MnInCr2O6 in P1 by r²SCAN+U → highest phonon frequency 687 cm-1, highest longitudinal phonon frequency at gamma 685 cm-1, mean phonon frequency 382 cm-1, Debye temperature of the mean phonon frequency 732 K, widest phonon gap 12 cm-1, zero point energy 71.0 meV/atom
MgSnTeO6 in P-31c by r²SCAN → highest phonon frequency 782 cm-1, highest longitudinal phonon frequency at gamma 782 cm-1, mean phonon frequency 413 cm-1, Debye temperature of the mean phonon frequency 793 K, widest phonon gap 39 cm-1, zero point energy 76.9 meV/atom
Ba6Mg7H26 in Immm by r²SCAN → highest phonon frequency 1406 cm-1, mean phonon frequency 646 cm-1, Debye temperature of the mean phonon frequency 1239 K, widest phonon gap 14 cm-1, zero point energy 120.1 meV/atom, isochoric specific heat at 298 K 0.490 J/(g K)
Mg2MnNbO6 in P1 by r²SCAN+U → highest phonon frequency 788 cm-1, highest longitudinal phonon frequency at gamma 781 cm-1, mean phonon frequency 381 cm-1, Debye temperature of the mean phonon frequency 730 K, widest phonon gap 54 cm-1, zero point energy 70.8 meV/atom
Rb6Si2O7 in P21/c by r²SCAN → highest phonon frequency 969 cm-1, highest longitudinal phonon frequency at gamma 969 cm-1, mean phonon frequency 305 cm-1, Debye temperature of the mean phonon frequency 585 K, widest phonon gap 188 cm-1, zero point energy 56.8 meV/atom
sodium dimolybdate in Cmce by r²SCAN → highest phonon frequency 979 cm-1, highest longitudinal phonon frequency at gamma 978 cm-1, mean phonon frequency 362 cm-1, Debye temperature of the mean phonon frequency 694 K, widest phonon gap 37 cm-1, zero point energy 67.3 meV/atom
BaCaMg2Si2 in P-3m1 by r²SCAN → highest phonon frequency 316 cm-1, mean phonon frequency 180 cm-1, Debye temperature of the mean phonon frequency 345 K, widest phonon gap 0 cm-1, zero point energy 33.4 meV/atom, isochoric specific heat at 298 K 0.493 J/(g K)
demicheleite-(Cl) (BiSCl) in Pnma by r²SCAN+rVV10 → highest phonon frequency 310 cm-1, highest longitudinal phonon frequency at gamma 310 cm-1, mean phonon frequency 153 cm-1, Debye temperature of the mean phonon frequency 293 K, widest phonon gap 21 cm-1, zero point energy 28.4 meV/atom
InAsS4 in I-4 by r²SCAN+rVV10 → highest phonon frequency 431 cm-1, highest longitudinal phonon frequency at gamma 427 cm-1, mean phonon frequency 215 cm-1, Debye temperature of the mean phonon frequency 413 K, widest phonon gap 74 cm-1, zero point energy 40.0 meV/atom
V7S8 in P-1 by r²SCAN (remark: may be too low, without LO-TO splitting) → highest phonon frequency 367 cm-1
Cu2MnSiTe4 in I-42m by r²SCAN+rVV10 → highest phonon frequency 356 cm-1, highest longitudinal phonon frequency at gamma 356 cm-1, mean phonon frequency 148 cm-1, Debye temperature of the mean phonon frequency 284 K, widest phonon gap 127 cm-1, zero point energy 27.5 meV/atom
Gd3BiO7 in P-1 by r²SCAN → highest phonon frequency 667 cm-1, mean phonon frequency 300 cm-1, Debye temperature of the mean phonon frequency 575 K, widest phonon gap 0 cm-1, zero point energy 55.8 meV/atom, isochoric specific heat at 298 K 0.283 J/(g K)
BaPtH4 in Immm by r²SCAN → highest phonon frequency 2130 cm-1, mean phonon frequency 779 cm-1, Debye temperature of the mean phonon frequency 1494 K, widest phonon gap 749 cm-1, zero point energy 144.9 meV/atom, isochoric specific heat at 298 K 0.230 J/(g K)
Zn4P6N12Se in I-43m by r²SCAN → highest phonon frequency 1160 cm-1, highest longitudinal phonon frequency at gamma 1147 cm-1, mean phonon frequency 544 cm-1, Debye temperature of the mean phonon frequency 1044 K, widest phonon gap 40 cm-1, zero point energy 101.2 meV/atom
Sr2BiRuO6 in P21/c by r²SCAN → highest phonon frequency 666 cm-1, mean phonon frequency 267 cm-1, Debye temperature of the mean phonon frequency 512 K, widest phonon gap 48 cm-1, zero point energy 49.6 meV/atom, isochoric specific heat at 298 K 0.364 J/(g K)
LaRhTeO6 in P-31c by r²SCAN → highest phonon frequency 701 cm-1, mean phonon frequency 371 cm-1, Debye temperature of the mean phonon frequency 712 K, widest phonon gap 97 cm-1, zero point energy 69.1 meV/atom, isochoric specific heat at 298 K 0.361 J/(g K)
Pd2F5 in C2/c by r²SCAN (remark: has imaginary modes; may be too low, without LO-TO splitting) → highest phonon frequency 487 cm-1
KNa2BN2 in I4/mmm by r²SCAN → highest phonon frequency 1767 cm-1, highest longitudinal phonon frequency at gamma 1766 cm-1, mean phonon frequency 371 cm-1, Debye temperature of the mean phonon frequency 711 K, widest phonon gap 630 cm-1, zero point energy 68.9 meV/atom
InAlF6 in R-3 by r²SCAN → highest phonon frequency 725 cm-1, highest longitudinal phonon frequency at gamma 725 cm-1, mean phonon frequency 326 cm-1, Debye temperature of the mean phonon frequency 626 K, widest phonon gap 53 cm-1, zero point energy 60.7 meV/atom
GaTeS3 in P21/c by r²SCAN+rVV10 → highest phonon frequency 411 cm-1, mean phonon frequency 197 cm-1, Debye temperature of the mean phonon frequency 379 K, widest phonon gap 93 cm-1, zero point energy 36.7 meV/atom, isochoric specific heat at 298 K 0.385 J/(g K)
La6FeGe2S14 in P3 by r²SCAN → highest phonon frequency 433 cm-1, highest longitudinal phonon frequency at gamma 433 cm-1, mean phonon frequency 191 cm-1, Debye temperature of the mean phonon frequency 366 K, widest phonon gap 47 cm-1, zero point energy 35.5 meV/atom
Tl2Ni(SO4)2·6H2O in P21/c by r²SCAN+U → highest phonon frequency 3524 cm-1, highest longitudinal phonon frequency at gamma 3524 cm-1, mean phonon frequency 918 cm-1, Debye temperature of the mean phonon frequency 1760 K, widest phonon gap 1632 cm-1, zero point energy 170.7 meV/atom
Ti2GaC MAX phase in P63/mmc by r²SCAN → highest phonon frequency 680 cm-1, mean phonon frequency 328 cm-1, Debye temperature of the mean phonon frequency 629 K, widest phonon gap 177 cm-1, zero point energy 60.9 meV/atom, isochoric specific heat at 298 K 0.446 J/(g K)
RbMnSb in P4/nmm by r²SCAN+rVV10 → highest phonon frequency 197 cm-1, highest longitudinal phonon frequency at gamma 197 cm-1, mean phonon frequency 109 cm-1, Debye temperature of the mean phonon frequency 210 K, widest phonon gap 10 cm-1, zero point energy 20.3 meV/atom
Ca2SnIrO6 in P21/c by r²SCAN → highest phonon frequency 711 cm-1, mean phonon frequency 336 cm-1, Debye temperature of the mean phonon frequency 645 K, widest phonon gap 39 cm-1, zero point energy 62.5 meV/atom, isochoric specific heat at 298 K 0.403 J/(g K)
Co2O(PO4) in C2/c by r²SCAN+U → highest phonon frequency 1134 cm-1, highest longitudinal phonon frequency at gamma 1107 cm-1, mean phonon frequency 446 cm-1, Debye temperature of the mean phonon frequency 856 K, widest phonon gap 320 cm-1, zero point energy 83.0 meV/atom
K5NaCe2(SO4)6 in C2/m by r²SCAN+U → highest phonon frequency 1245 cm-1, highest longitudinal phonon frequency at gamma 1239 cm-1, mean phonon frequency 451 cm-1, Debye temperature of the mean phonon frequency 865 K, widest phonon gap 323 cm-1, zero point energy 83.8 meV/atom
NiSO4·H2O in C2/c by r²SCAN+U → highest phonon frequency 3347 cm-1, highest longitudinal phonon frequency at gamma 3345 cm-1, mean phonon frequency 765 cm-1, Debye temperature of the mean phonon frequency 1467 K, widest phonon gap 1626 cm-1, zero point energy 142.3 meV/atom
layered Li2MnO3 in C2/m by r²SCAN+U → highest phonon frequency 718 cm-1, highest longitudinal phonon frequency at gamma 707 cm-1, mean phonon frequency 418 cm-1, Debye temperature of the mean phonon frequency 801 K, widest phonon gap 0 cm-1, zero point energy 77.7 meV/atom
BaAg2SiSe2S2 in C2 by r²SCAN+rVV10 → highest phonon frequency 530 cm-1, highest longitudinal phonon frequency at gamma 530 cm-1, mean phonon frequency 170 cm-1, Debye temperature of the mean phonon frequency 325 K, widest phonon gap 84 cm-1, zero point energy 31.5 meV/atom
As2SeS2 in P21/c by r²SCAN+rVV10 → highest phonon frequency 376 cm-1, highest longitudinal phonon frequency at gamma 374 cm-1, mean phonon frequency 184 cm-1, Debye temperature of the mean phonon frequency 353 K, widest phonon gap 29 cm-1, zero point energy 34.3 meV/atom
CaAgBi in P63mc by r²SCAN+rVV10 (remark: may be too low, without LO-TO splitting) → highest phonon frequency 208 cm-1